DFT results

PBEsol predicts that GeSi4(100) surface in C2/m, no. 12 (11.3 Å film with H-terminated surfaces) has an ionization potential of 4.75 eV.
SevenNet-0+D3(BJ) (machine-learned potential) predicts that a sheet of 1T-SnSe2 in P-3m1 (1 layer) has a cleavage energy of 0.33 J/m².
PBEsol gives a neutral vacant In site (next to 6 In and 6 Sc) in ScNbInC in P-6m2, no. 187 (32 atoms/cell) a density of states within about 0.4 eV of the Fermi level of 0.403 states/eV per atom.
WC gives a slab model of the (111) surface of MnNi3 (t ≈ 8 Å, outermost Ni atoms replaced with Co) a work function of 4.93 eV.
PBEsol gives a Si-on-P substitution (site 3 of 6) in TaNbP2 in Cm, no. 8 (substituted fraction x = 1/18) a density of states within about 0.4 eV of the Fermi level of 0.293 states/eV per atom.
PBEsol gives the (110) surface of NiIn4 in Ccce (5.4 Å film) a surface energy of 0.59 J/m².
PBE gives Rh3Ni2 in C2/m, no. 12 a formation energy of 0.04 eV per atom.
PET-OMAD-S (machine-learned potential) gives TiIn in P4/mmm, no. 123 a volume of 18.4 Å³ per atom.
MEAM (force field) predicts that Pd2Ni3 in Immm, no. 71 has a bulk modulus of 186 GPa.
MS2 predicts that a sheet of Cr2ICl2Br3 (remark: doubtful) has a mean electron effective mass of 4.76 electron masses.
LDA gives AgCu(11-20) surface in P3m1, no. 156 (film 6.9 angstroms in thickness) (remark: doubtful: it includes the strain energy of another functional's geometry) a surface energy of 1.41 J/m².
r2SCAN+rVV10 gives a neutral Al vacancy (site 1 of 3) in WAl5 in P6322 (48-atom cell, W-rich) (remark: doubtful: it includes the strain energy of another functional's geometry) a formation energy of 1.74 eV.